DFT results

Q: What does r²SCAN give for the neutral point defect Hᵢ in La-Au-Al compound La₂Au₆Al in No. 164 (vs. pure elements, 27 atoms/cell)?
A: The E_f is 1.32 eV.

Task: estimate the r²SCAN-L result for the neutral point defect v(S) (site 1 of 2) in Cd₅S₃Se₂ in No. 71 (vs. pure elements, 30 atoms/cell) (remark: doubtful: it includes the strain energy of another functional's geometry).
Answer: E_f 2.71 eV

Q: What does mBEEF give for a neutral Nb-on-W antisite (site 2 of 2) in NbW2MoSe8 in Cm (24-atom cell, from the pure elements) (remark: doubtful: it includes the strain energy of another functional's geometry)?
A: The E_f is -1.00 eV.

Task: estimate the BEEF-vdW result for a neutral Sn vacancy in Zr6Sn2O in P4/mnc (36-atom cell, from the pure elements) (remark: doubtful: it includes the strain energy of another functional's geometry).
Answer: E_f 3.72 eV

Task: estimate the LDA result for the neutral point defect Al(Nb) in Y-Nb-Al compound YNb₂Al₄ in No. 139 (vs. pure elements, 28 atoms/cell) (remark: doubtful: it includes the strain energy of another functional's geometry).
Answer: E_f 0.45 eV

Task: estimate the PBEsol result for the neutral point defect Oᵢ in vanadium nickel germanide VNi₁₄Ge in No. 123 (vs. pure elements, 32 atoms/cell).
Answer: E_f 0.20 eV

Q: What does HSE06 give for the neutral point defect v(Se) (6-fold site) in cesium zirconium selenide Cs₂ZrSe₃ in No. 63 (vs. pure elements, 24 atoms/cell)?
A: The E_f is 3.93 eV.

Q: What does r²SCAN+rVV10 give for a neutral Ni-on-S antisite (site 2 of 4) in Zr2NiS4 in Cm (35-atom cell, from the pure elements)?
A: The E_f is 4.31 eV.